Calculations on an interstitial Rh atom (Rhᵢ) in alpha-GaN (charge +2, spin 1/2, about Cs symmetry, nucleus: Ga with 4 N at 1.82 to 2.11 Å and 1 Rh at 2.30 Å, 2.3 Å from the atom with the most spin, mean of 2 alike) with r²SCAN on HSE06 geometries (remark: the isotropic part lacks core polarization; in a test radical the isotropic part was over 25% off the all-electron value) yield a gallium-69 contact hyperfine constant of -33.0 MHz and an anisotropic part (A∥ − a_iso)/2 of the ⁶⁹Ga hyperfine interaction of 2.41 MHz.